Computed values

We ran PET-OMAD-S (machine-learned potential) on rhombohedral In3Al2NAs4(010) surface (space group R3m) (4.0 Å film) and found that its specific surface energy is 0.5 J m-2. When the (110) surface of AlN (space group F-43m) (12.4 Å film) is calculated with MEAM (force field), the specific surface energy is 1.8 J m-2.